Simulation summary

According to rev-vdW-DF2, a neutral Ag interstitial in ScAgGe (P31m) (27-atom cell, from the pure elements) (remark: doubtful: it includes the strain energy of another functional's geometry) has a formation energy of 3.51 eV.